{"compound": "β-Ga2O3", "system": "F at an interstitial site (F(i))", "method": "hybrid DFT (HSE06)", "remark": "the guest may have taken a host atom's site", "minimum F–Ga interatomic distance in charge state +3 [Å]": 1.96, "minimum F–Ga interatomic distance in charge state +2 [Å]": 1.94, "minimum F–Ga interatomic distance in charge state +1 [Å]": 1.94}